Simulation summary

According to HSE06 hybrid DFT, neutral aluminum on the zinc site (AlZn) (site 2 of 3) in AlBa2Sn3Zn4 [P-4m2] (supercell size: 30 atoms) has an electronic DOS in a window of about ±0.4 eV centered on the Fermi energy of 0.239 states/eV per atom.